Computed values

thermal ALD of W on W(110) from WCl6, then CH3CH(CH3)OH, doses: 10 Pa for 2 s then 100 Pa for 10 s, with 5 s purges by a mean-field microkinetic model on r2SCAN+rVV10//rev-vdW-DF2 (worse than guessing on published processes) (remark: this model missed its lab check; no growth of W, with solid WCl2 favoured; that may be false, as this functional puts deposition too far uphill) → net W GPC at 300 °C 0.00 atoms/nm²